Simulation summary

According to r2SCAN on r2SCAN+rVV10 geometries, the adsorbed product of the step MoF6 → MoF5* + F* on bare Ru(0001) (coverage 0.99 per nm²) (remark: the product may have lower forms) has a work function with the adsorbate of 5.63 eV. According to r2SCAN on r2SCAN+rVV10 geometries, intact adsorbed BCl2 on uncovered (111) face of copper (adsorbate coverage of 1.14 per nm²) has a work function with the adsorbate of 4.91 eV. According to r2SCAN on r2SCAN+rVV10 geometries, intact adsorbed AlCl3 on Mo(110), with half a layer of O in threefold hollows (2×1) (coverage 0.89 per nm²) (remark: at best metastable, as a reacted form is lower) has a work function with the adsorbate of 5.33 eV. According to r2SCAN on r2SCAN+rVV10 geometries, intact adsorbed HexSH on uncovered (110) face of tungsten (adsorbate coverage of 0.88 per nm²) (remark: at best metastable, as a reacted form is lower) has a work function with the adsorbate of 3.87 eV. At the r2SCAN on r2SCAN+rVV10 geometries level, adsorbed atomic Cl on clean (100)-oriented TiN surface (adsorbate coverage of 0.86 per nm²) shows a work function with the adsorbate of 3.64 eV.